Simulation summary

Compound & Space group & System & Functional & Remark & Result \\
\hline
Si (001) (2×1 phase, H-capped elsewhere) & - & band of the bend of SiH bonded to Cl and two Si (the higher in wavenumber of 2 such; one mode per cell) at the reacting site before the step Cl* + H* → HCl(g) (with both atoms from the first of two neighbouring top atoms that aren't dimerised (SiH-Cl and GeH-H); each site atom also has an outer H), 2.4 nm² supercell & PBEsol & - & harmonic frequency 714 cm-1 \\
4H-SiC & P63mc & Cl on C's site next to Si on C's site, 4H polytype, charge +1, Cs symmetry, local vibrational mode: the 3rd highest of 3, mainly a stretch of Si-Si, in a phonon gap & PBEsol at r2SCAN's lattice & its lab check passed, but had no case like this; the structure may be metastable in r2SCAN & harmonic vibrational frequency 624 cm-1 \\
monoclinic hafnium(IV) oxide & - & H interstitial paired with Si incorporated on the Hf sublattice, charge +1, C1 symmetry, local vibrational mode: the 3rd highest of 6, mainly a stretch of O-Si & PBEsol at r2SCAN's lattice & its lab check passed, but had no case like this & harmonic vibrational frequency 921 cm-1 \\
hydroxylated bixbyite In2O3(111), with 3.4 bridging OH per nm² & - & band of the antisymmetric C-H stretch of CH3 bonded to Si (6 modes per cell) at the reacting site after the step O-H* + SiMe3(NMe2) → O-SiMe3* + HNMe2, 1.8 nm² cell & rev-vdW-DF2 & such values missed their lab check in r2SCAN+rVV10; the product may have lower forms & harmonic freq. (intensity-weighted avg.) 2994 cm-1 \\
SiO2 (amorphous, surface OH: 4.1 nm⁻²) & - & band of the torsion of OH bonded to Si (one mode per cell) at the reacting site after the step O-H* + O-Hf(C5H5)(NMe2)2* → (O)2Hf(C5H5)(NMe2)* + HNMe2 (earlier: HfCp(NMe2)3 binds at O-H and loses NMe2 as HNMe2), 1.5 nm² supercell & PBEsol & such values missed their lab check in r2SCAN+rVV10; one small patch, and a learned potential made the glass; the product may have lower forms & harmonic frequency 854 cm-1 \\
gaseous TaF(OH)⁺ & - & triplet, cation of: fluoro(hydroxo)tantalum & ωB97X-D3(BJ) & - & ω_harm (mode 1 of 6, numbered by increasing wavenumber) 134 cm-1; ω_harm (mode 2 of 6, numbered by increasing wavenumber) 480 cm-1; ω_harm (mode 3 of 6, numbered by increasing wavenumber) 522 cm-1; ω_harm (mode 4 of 6, numbered by increasing wavenumber) 744 cm-1; ω_harm (mode 5 of 6, numbered by increasing wavenumber) 851 cm-1; ω_harm (mode 6 of 6, numbered by increasing wavenumber) 3852 cm-1 \\
β-Si3N4(0001) (NH2: 6.0 nm⁻², NH: 6.0 nm⁻²) & - & band of the N-H stretch of hydrogen-bonded NH bonded to two Si (the lower in wavenumber of 2 such; one mode per cell) at the reacting site after the step N-H* + SiH2I2 → N-SiH2I* + HI, 1.5 nm² supercell & rev-vdW-DF2 & such values missed their lab check in r2SCAN+rVV10; the product may have lower forms & harmonic frequency 3103 cm-1 \\
alpha-gallium mononitride & - & Si incorporated on the Ga sublattice paired with Fe incorporated on the Ga sublattice, charge +1, C1 symmetry, local vibrational mode: the 6th highest of 7, in a phonon gap & r2SCAN & its lab check passed, but had no case like this & harmonic vibrational frequency 397 cm-1; wavenumber ν̃ in the harmonic approximation (Si-30 replacing Si-28 on the defect's Si site) 391 cm-1 \\
hafnon (hafnium(IV) silicate) & - & H interstitial paired with a H interstitial, charge -2, C2 symmetry, local vibrational mode: the 3rd highest of 4, shared by the defect's H and H & HSE06 at r2SCAN's lattice & - & harmonic vibrational frequency 1373 cm-1 \\
germanium-I & - & F interstitial, at the measured lattice, charge +1, C2 symmetry, local vibrational mode: the only one, an asymmetric Ge-F-Ge stretch & HSE06 & - & harmonic mode frequency ω (64-site supercell, Brillouin zone sampled at one point) 521 cm-1 \\
AlN(10-10) surface with each top-layer Al capped by one NH2 and each top-layer N by one H & - & band of the N-H stretch of weakly hydrogen-bonded NH bonded to Al and Si (one mode per cell) at the reacting site after the step N-H* + SiMe3(NMe2) → N-SiMe3* + HNMe2, 0.9 nm² supercell & rev-vdW-DF2 & the product may have lower forms & harmonic frequency 3286 cm-1 \\
OH-terminated α-Al2O3(0001) with 15.3 bridging OH nm⁻² & - & band of the scissor of SiH2 bonded to Cl and O (mixed with the wag of SiH2 bonded to Cl and O; one mode per cell) at the reacting site after the step O-H* + SiH2Cl2 → O-SiH2Cl* + HCl, 1.4 nm² supercell & PBEsol & such values missed their lab check in r2SCAN+rVV10; the product may have lower forms & harmonic frequency 982 cm-1 \\